Task: estimate the rev-vdW-DF2 result for the transition state for O penetration into the Si-terminated TaSi2(10-12) surface (oxygen coverage 1.0 nm⁻², connecting the most favorable sites on the surface and at most 2.15 Å beneath it).
Answer: perpendicular height of oxygen measured from the outermost atoms of the clean surface -1.77 Å, d_min(O–Si) 1.68 Å, d_min(O–Ta) 2.05 Å and net charge on oxygen (Bader partitioning) -1.57 e

Task: estimate the rev-vdW-DF2 result for the activated complex for oxygen diffusion into the (110) face of tantalum (oxygen coverage 1.6 nm⁻², connecting the most favorable sites on the surface and at most 2.15 Å beneath it).
Answer: perpendicular height of oxygen measured from the outermost atoms of the clean surface -0.51 Å, d_min(O–Ta) 2.00 Å and net charge on oxygen (Bader partitioning) -1.31 e

Task: estimate the rev-vdW-DF2 result for O substituting for one Pt atom at a depth of 4.0 Å in Si-terminated PtSi(011) (indexed with b < a < c, O off-site after relaxation).
Answer: perpendicular height of oxygen measured from the outermost atoms of the clean surface -4.54 Å, deviation of the oxygen atom from the regular lattice position 1.14 Å, d_min(O–Si) 1.76 Å, net charge on oxygen (Bader partitioning) -1.67 e and greatest distance moved by a host atom 0.31 Å

Q: What does rev-vdW-DF2 give for O in place of one Si atom in the top plane of the Si-terminated hexagonal MoSi2(10-11) surface (O displaced from the lattice site after relaxation) (remark: metastable, as the impurity lies lower away from the site)?
A: The perpendicular height of oxygen measured from the outermost atoms of the clean surface is 0.42 Å, the deviation of the oxygen atom from the regular lattice position is 2.38 Å, the d_min(O–Si) is 1.68 Å, the d_min(O–Mo) is 1.99 Å, the net charge on oxygen (Bader partitioning) is -1.28 e and the greatest distance moved by a host atom is 0.22 Å.

Task: estimate the rev-vdW-DF2 result for the transition state for diffusion of O into the Ru/Si-terminated CsCl-type RuSi(110) surface (the most weakly bound atom of an adsorbed layer of 5.5 O atoms/nm² (4 per cell), with the others left on the surface, between its most stable site on the surface and that 2.15 to 4.3 Å deep) (remark: the layer reconstructs the surface, and other reconstructions may be lower).
Answer: perpendicular height of oxygen measured from the outermost atoms of the clean surface -2.77 Å, d_min(O–Si) 1.75 Å, d_min(O–Ru) 2.05 Å, distance d_O–O to the nearest neighbouring O of the overlayer 4.19 Å and net charge on oxygen (Bader partitioning) -1.46 e

Q: What does rev-vdW-DF2 give for substitutional O at the Al site 4.2 Å below the Al/Ni-terminated NiAl(110) surface (O displaced from the lattice site after relaxation)?
A: The perpendicular height of oxygen measured from the outermost atoms of the clean surface is -3.25 Å, the deviation of the oxygen atom from the regular lattice position is 1.30 Å, the d_min(O–Al) is 1.79 Å, the d_min(O–Ni) is 2.05 Å, the net charge on oxygen (Bader partitioning) is -1.26 e and the greatest distance moved by a host atom is 0.22 Å.

Q: What does rev-vdW-DF2 give for substitutional O at a top-layer Al site of the Al-terminated θ-CuAl2(001) surface (O displaced from the lattice site after relaxation) (remark: metastable, as the impurity lies lower away from the site)?
A: The perpendicular height of oxygen measured from the outermost atoms of the clean surface is -1.44 Å, the deviation of the oxygen atom from the regular lattice position is 1.88 Å, the d_min(O–Al) is 1.80 Å, the net charge on oxygen (Bader partitioning) is -1.75 e and the greatest distance moved by a host atom is 0.23 Å.

Task: estimate the rev-vdW-DF2 result for O_ad on IrAl(110) (mixed Al/Ir termination) (least tightly bound of 3 adsorbed O per cell (5.9 per nm²), on its energetically most favorable site, with the others kept on the surface).
Answer: perpendicular height of oxygen measured from the outermost atoms of the clean surface 1.05 Å, d_min(O–Al) 1.82 Å, d_min(O–Ir) 2.18 Å, distance d_O–O to the nearest neighbouring O of the overlayer 3.02 Å and net charge on oxygen (Bader partitioning) -1.36 e

Task: estimate the rev-vdW-DF2 result for O in place of one N atom in the top plane of the TiN(100) surface.
Answer: perpendicular height of oxygen measured from the outermost atoms of the clean surface -0.01 Å, deviation of the oxygen atom from the regular lattice position 0.01 Å, d_min(O–Ti) 2.21 Å, net charge on oxygen (Bader partitioning) -1.37 e and greatest distance moved by a host atom 0.10 Å

Task: estimate the rev-vdW-DF2 result for O in place of one Ti atom 4.7 Å below the Si-terminated C54-TiSi2(111) surface (axes a < b < c, O relaxes off the site) (remark: the clean surface is partly reconstructed).
Answer: perpendicular height of oxygen measured from the outermost atoms of the clean surface -4.38 Å, deviation of the oxygen atom from the regular lattice position 1.57 Å, d_min(O–Si) 1.76 Å, d_min(O–Ti) 2.05 Å, net charge on oxygen (Bader partitioning) -1.59 e and greatest distance moved by a host atom 0.56 Å

Task: estimate the rev-vdW-DF2 result for the saddle point for O migration into the Al/Rh-terminated (110) surface of RhAl (5.3 at./nm² of adsorbed O (4 per simulation cell), path linking the weakest-bound atom's most stable surface and subsurface (to 2.15 Å depth) sites, others as surface spectators).
Answer: perpendicular height of oxygen measured from the outermost atoms of the clean surface -0.42 Å, d_min(O–Al) 1.76 Å, d_min(O–Rh) 2.15 Å, distance d_O–O to the nearest neighbouring O of the overlayer 2.76 Å and net charge on oxygen (Bader partitioning) -1.32 e

Task: estimate the rev-vdW-DF2 result for the transition state for diffusion of O into the Al-terminated γ-TiAl(110) surface (indices of the four-atom cell, the most weakly bound atom of an adsorbed layer of 4.4 O atoms/nm² (3 per cell), with the others left on the surface, between its most stable site up to 2.15 Å deep and that 2.15 to 5 Å deep).
Answer: perpendicular height of oxygen measured from the outermost atoms of the clean surface -1.66 Å, d_min(O–Al) 1.80 Å, d_min(O–Ti) 1.95 Å, distance d_O–O to the nearest neighbouring O of the overlayer 2.40 Å and net charge on oxygen (Bader partitioning) -1.60 e